Calculated properties

PBEsol ΔSCF on r2SCAN+rVV10 geometries predicts that a surface Zr atom (bonded to 3 O and 4 F; 2.3 Å below the surface's top heavy atom; one of 3 alike) of F-terminated m-ZrO2(-111) (18.0 F nm⁻²) (remark: its lab check passed, but had no case like this; the surface is metastable, as it has a lower form; less sure for a transition metal in a compound) has a core-level Zr 3d5/2 binding-energy shift (relative to the substrate's own line) of 0.84 eV.